Simulation summary

Q: What does r2SCAN give for interstitial H next to interstitial H in beta-Si3N4 (P63/m) (charge 0) (remark: such values missed their lab check)?
A: The initial-state E$_{B}$(defective) − E$_{B}$(pristine) for N 1s, averaged over 3 atoms 2.5 Å from the defect center is -0.08 eV and the initial-state E$_{B}$(defective) − E$_{B}$(pristine) for N 1s, averaged over 6 atoms 2.8 Å from the defect center is 0.06 eV.